Formula, Functional, Remark, ΔE_diss(0 K) [eV]
the gas-phase dissociation BF2I⁺ → BFI + F⁺, ωB97M-V//ωB97X-D3(BJ), not checked against measurements, 14.48